Computed values

Calculations on WFe2Al in Fm-3m with PBE (remark: not the ground state) yield a D(E) averaged from about 0.2 eV below to about 0.2 eV above E_F of 0.811 states/eV per atom, a mean Fermi speed of 1.855 10⁵ m/s, a spin polarisation near the Fermi level of 89.80 %, a G_VRH of 60.86 GPa, an E_VRH of 168.4 GPa and an elastic stiffness coefficient c11 of 262.9 GPa.
Calculations on Ni2ZnGe in Fm-3m with LDA yield a D(E) averaged from about 0.2 eV below to about 0.2 eV above E_F of 0.453 states/eV per atom, a mean Fermi speed of 6.666 10⁵ m/s, a G_VRH of 43.73 GPa, an E_VRH of 122.0 GPa, an elastic stiffness coefficient c11 of 212.5 GPa and an elastic stiffness coefficient c12 of 184.6 GPa.
Calculations on Sb2AlP3 in P3m1 with r2SCAN+rVV10 yield a D(E) averaged from about 0.2 eV below to about 0.2 eV above E_F of 0.168 states/eV per atom.
With LAK, we obtain for rock-salt yttrium monosulphide in Fm-3m a D(E) averaged from about 0.2 eV below to about 0.2 eV above E_F of 0.453 states/eV per atom and a mean Fermi speed of 8.836 10⁵ m/s.